Computed values

Crystal	Symmetry	Case	Functional	Remark	Result
cubic GaP (gallium monophosphide)	F-43m, cubic	interstitial Ni at the core of the 90° Shockley partial dislocation with Ga core atoms, Burgers vector 1/6⟨112⟩, line along ⟨110⟩, glide plane (111), core structure: glide set, with the double-period reconstruction, one defect per 15.4 Å of line	DFT (r2SCAN)	-	shortest bond length of Ni at the dislocation core in the +1 charge state 2.21 Å; Loewdin partial charge of the nickel atom at the dislocation core, for overall defect charge +1 0.62 e; local magnetic moment of Ni at the dislocation core, charge state +1 (Hirshfeld partitioning) 0.49 Bohr magnetons; distance from the dislocation core center to the most stable site, q = +1 1.6 Å; excess Voronoi volume of its most stable site in the clean dislocation core, for charge state +1 0.7 %
interstitially incorporated Ni in amorphous GeSe	-	for q = +3, averaged over cells with only the lowest-energy site of each counted	DFT (r2SCAN)	this method missed its lab check; a learned potential made the glass; charge or spin leaves the guest in some cells	separation of the nickel atom from its closest neighbor 2.30 Å